Pb2HgSnTeSe3 [Pm]
functional: r2SCAN
remark: doubtful: the cell and its end members may not have kept one structure
energy of mixing from Pb2HgSnTe4 and Pb2HgSnSe4 in the P2/m structure: -4.371 meV/atom